## AgCaAsO4 [I-4, #82]
AM05 results
one-third of the trace of the high-frequency dielectric tensor: 3.037
directionally averaged long-wavelength refractive index: 1.743

## PbFrF3 [R3c, #161]
PBEsol results
one-third of the trace of the high-frequency dielectric tensor: 3.162
directionally averaged long-wavelength refractive index: 1.778
birefringence (n_e − n_o): -0.001

## SiO2 [I-42d], +3% uniaxial strain along [110], other dimensions held
LDA results
one-third of the trace of the high-frequency dielectric tensor: 2.204
directionally averaged long-wavelength refractive index: 1.485
expt.: unstrained SiO2 (amorphous): electronic permittivity = 2.098 (extrapolated from visible refractive index, refractive index dispersion); unstrained SiO2 (quartz): refractive index = 1.544 (at 589 nm, uniaxial crystal)

## CaCl2 [Fm-3m]
LDA results
one-third of the trace of the high-frequency dielectric tensor: 3.277
directionally averaged long-wavelength refractive index: 1.810
birefringence (n_e − n_o): 0.000
expt.: CaCl2 (hydrophilite, Pnnm): refractive index = 1.605 (at 589 nm)

## Zn2SeS [Cm]
PBEsol results
one-third of the trace of the high-frequency dielectric tensor: 6.633
directionally averaged long-wavelength refractive index: 2.576

## Sr2TeI2 [R-3m]
AK13 results
one-third of the trace of the high-frequency dielectric tensor: 3.528
directionally averaged long-wavelength refractive index: 1.878
birefringence (n_e − n_o): -0.077

## InSbO3 [Pna21, #33]
PBEsol results
one-third of the trace of the high-frequency dielectric tensor: 4.304
directionally averaged long-wavelength refractive index: 2.075

## Na2N3I [P4/mbm, #127]
PBEsol results
one-third of the trace of the high-frequency dielectric tensor: 3.297
directionally averaged long-wavelength refractive index: 1.816
birefringence (n_e − n_o): -0.212

## HgCdC4N4Se2S2 [C2, #5]
EV93 results
one-third of the trace of the high-frequency dielectric tensor: 3.429
directionally averaged long-wavelength refractive index: 1.852

## Ga4Se2TeS3 [P1, #1]
PBEsol results
remark: doubtful
one-third of the trace of the high-frequency dielectric tensor: 7.976
directionally averaged long-wavelength refractive index: 2.824

## SnY2Se4 [C2/m, #12]
r2SCAN+D3(BJ)-ATM results
one-third of the trace of the high-frequency dielectric tensor: 8.180
directionally averaged long-wavelength refractive index: 2.860

## barium aluminum niobate [P4/mmm, #123]
PBEsol results
remark: doubtful
one-third of the trace of the high-frequency dielectric tensor: 5.322
directionally averaged long-wavelength refractive index: 2.307